compound; symmetry; case; theory; remark; result
TaB; Cmcm; -; DFT (r2SCAN); -; "thermal pressure coefficient along the a axis at 300 K 4.2 MPa/K; compressive thermal stress along b per unit temperature rise in a fixed cell at 300 K 4.5 MPa/K; temperature derivative of thermal pressure in the c direction at 300 K 4.2 MPa/K"
tantalum trisulfide (TaS3); No. 11; p-type carriers; r2SCAN with spin–orbit coupling; The undoped crystal's own electrons and holes change the coefficient by 10 μV/K or more up to 10¹⁹ per cm³ at 300 K, up to 10²⁰ at 600 K and up to 10²⁰ at 900 K, and the second set's often at heavier doping and lower temperature too. Those values, of which some even have their sign reversed, hang on the gap, and on giving electrons and holes the same relaxation time. r2SCAN usually makes a gap too narrow. HSE06 gives these bands a gap of 0.49 eV; "thermopower at 600 K for a doping level of 1e+18 cm⁻³ -2 μV/K; thermopower at 600 K for a doping level of 1e+19 cm⁻³ 36 μV/K; thermopower at 600 K for a doping level of 1e+20 cm⁻³ 219 μV/K; thermopower at 600 K for a doping level of 1e+21 cm⁻³ 105 μV/K"
KTbGeS4; P21; electrons; hybrid DFT (HSE06); -; "thermopower at 600 K for a doping level of 1e+18 cm⁻³ -664 μV/K; thermopower at 600 K for a doping level of 1e+19 cm⁻³ -466 μV/K; thermopower at 600 K for a doping level of 1e+20 cm⁻³ -272 μV/K; thermopower at 600 K for a doping level of 1e+21 cm⁻³ -92 μV/K"
RbLaS2; No. 166; p-type carriers; HSE06 with spin–orbit coupling; -; "thermopower at 900 K for a doping level of 1e+18 cm⁻³ 837 μV/K; thermopower at 900 K for a doping level of 1e+19 cm⁻³ 639 μV/K; thermopower at 900 K for a doping level of 1e+20 cm⁻³ 442 μV/K; thermopower at 900 K for a doping level of 1e+21 cm⁻³ 254 μV/K"